DFT results

Cs4KMg3Br12 (Im-3m)
functional: r2SCAN+rVV10
mean atomic volume: 33.4 Å³ per atom